DD-RSH-CAM predicts that a beryllium-on-carbon substitution in 3C-carborundum has a closest beryllium–silicon distance, charge state +1 of 2.10 angstrom, an off-centre displacement of the Be atom at charge +1 of 0.01 angstrom, a closest beryllium–silicon distance, charge state 0 of 2.01 angstrom and an off-centre displacement of the Be atom at charge 0 of 0.07 angstrom.

LAK on r²SCAN geometries gives a Zn atom (neighbours O at 1.92, 1.96 and 1.98 Å; nearest metal Zn at 2.64 Å; 2.08 Å from the defect) at an O vacancy (charge +1; the missing O was bonded to 4 Zn; nearest metals Zn at 1.7 Å, Zn at 1.9 Å, Zn at 2.1 Å, Zn at 2.5 Å and Zn at 3.4 Å) in amorphous Ga-Zn oxide (Ga:Zn = 1:5) (remark: a learned potential made the glass; this form is never the stable one in HSE06) an atomic s spin population ρs in the PAW sphere of 0.028 electrons, a p spin population ρp inside the atom's PAW sphere of 0.045 electrons and a d component of the site-projected spin magnetisation (PAW sphere) of 0.010 electrons.

harmonic transition-state theory on optB88-vdW//rev-vdW-DF2 predicts that the surface reaction Rh(hfac)(CO)(ads) → Rh(CO)(ads) + hfac(ads) on Rh(211) (hfac: hexafluoroacetylacetonate) (remark: the same calculation in rev-vdW-DF2 missed its lab check on barriers) has a log10 kf(200 °C) in s⁻¹ of 3.7, a log10 kf(300 °C) in s⁻¹ of 5.2, a log10 kf(400 °C) in s⁻¹ of 6.2 and a log10 of the reverse rate coefficient in s⁻¹ per surface site at 300 °C, for unit coverages of the reacting species of 6.4.

HISS predicts that the germanium–hydrogen complex (Ge_Si–H_i) in elemental silicon-I (total spin moment of 0 μB in the +1 charge state and 1 μB in the 0 charge state) (remark: one charge is never the lowest (negative U)) has an offset ΔQ of the potential energy curve minima for charge states +1 and 0 of 0.85 amu^½ Å and a maximum atomic displacement between charge states +1 and 0 of 0.08 angstrom.

ωB97M-V//r²SCAN+rVV10 gives tetrakis(ethylmethylamido)hafnium adsorbed on AlN(0001) with three NH2 and one NH3 per four surface Al atoms (lateral cell area: 1.00 nm²) (remark: not checked against measurements; crowded by its periodic images; the polar slab has an unscreened field) an E_ads of the molecule (negative = bound) of -1.13 eV.

rev-vdW-DF2 gives the reaction Ti(CH3CH(CH3)O)4(NH)* → Ti(CH3CH(CH3)O)3(NH)* + CH3CH(CH3)O* on N/Ti-terminated TiN(100) a breaking Ti-O bond distance at the TS of 3.58 angstrom, a magnitude of the imaginary vibrational wavenumber at the saddle point, slab kept rigid of 6 cm^-1, a net QTAIM charge on the adsorbate in the transition state of -1.51 e and a zero-point vibrational energy correction to the forward reaction barrier of -0.02 eV.

DFT (r2SCAN) gives a Zn atom (bonded to 5 O; to 4 O without the defect; 3.77 Å from the defect) at interstitial H (charge -1; as H on metal; nearest metals Ga at 1.5 Å, Ga at 2.3 Å, Zn at 2.5 Å, Zn at 3.0 Å and Ga at 3.1 Å) in amorphous In-Ga-Zn-O (In:Ga:Zn = 1:1:4) (remark: such values missed their lab check; a learned potential made the glass; usually not the lowest form at this charge) a ⁶⁷Zn quadrupole coupling C_Q (eQV_zz/h) of 16.2 MHz and an asymmetry parameter of the nuclear quadrupole interaction of 0.59.

DFT (r2SCAN) gives indium-doped ZrO2 in the polar Pca2_1 phase, In on 6.25% of cation sites with compensating V_O on 1.56% of O sites (Zr30In2O63 SQS (one configuration), (001) film, in-plane strain -2% biaxial, single domain, long axis labelled 1, polarization axis labelled 3 with its sense taken from the fluorite parent) (remark: not checked against measurements) an e31 of -0.81 C m⁻², an e32 of -1.64 C m⁻², an e15 of 0.00 C m⁻² and an e24 of 0.81 C m⁻².

scalar-relativistic ωB97M-V gives an isolated neutral In–La atom pair (lowest-energy state found, classical scattering from the repulsive branch, as a function of c.m. collision energy) (remark: not checked against measurements) a diffusion cross-section Q⁽¹⁾ at E = 100 eV of 5.87 Å², a diffusion cross-section Q⁽¹⁾ at E = 300 eV of 3.68 Å², a diffusion cross-section Q⁽¹⁾ at E = 1000 eV of 2.09 Å² and a diffusion cross-section Q⁽¹⁾ at E = 3000 eV of 1.12 Å².

r²SCAN+rVV10//rev-vdW-DF2 gives the reaction SiCl4* → SiCl3* + Cl* on Si-terminated tetragonal MoSi2(112) precovered with 12.1 O per nm² (1.24 nm² cell) (remark: the same calculation in rev-vdW-DF2 missed its lab check on clean surfaces' barriers; the surface itself rearranges; the layer has a lower arrangement that the search missed; may include a further rebuilding of the surface) an activation energy (Ea) relative to the adsorbed reactant state of 1.52 eV.

DFT (PBEsol) gives Ti6 cluster on Ti(0001) (lowest-energy non-flat-lying structure) (remark: the program warned about an electronic state; the slab's magnetism may be an artefact) a minimum Ti-Ti interatomic distance in the cluster of 2.50 angstrom, a min. distance to a surface titanium atom of 2.55 angstrom, a net spin magnetization of the cluster by Hirshfeld partitioning of 0.0 Bohr magnetons and a cluster adhesion energy referenced to the unrelaxed gas-phase cluster in its supported shape (positive means bound) of 17.62 eV.

transition-state theory on optB88-vdW//r²SCAN+rVV10 gives the reaction [C4H9S]* + MoCl5 → Cl* + [C4H9S]MoCl4 at a full inhibitor layer of butanethiol (bound by BuSH + OH* → C4H9S* + H2O; 3.3 per nm²) on amorphous HfO2 with 6.7 OH per nm² (1.19 nm² cell, gas at 10 Pa) (remark: not checked against measurements; an unconfirmed saddle; in the adsorbed product the ligand only bridges to the surface; one patch of a glass that a learned potential made; the separated products may be too high; with estimated vibrations) a common logarithm of the net per-site reaction rate in s⁻¹ at 250 °C, competition from other reactions ignored of 4.1, a common logarithm of the net per-site reaction rate in s⁻¹ at 400 °C, competition from other reactions ignored of 4.1 and a common logarithm of the net per-site reaction rate in s⁻¹ at 550 °C, competition from other reactions ignored of 4.0.